DFT results

With HSE06+SOC, we obtain for n-type carriers in CdI2-type HfSe2 a maximum PF/τ at 300 K with a Seebeck coefficient of at least 100 μV/K in magnitude of 26 ×10¹⁰ W/(m K² s).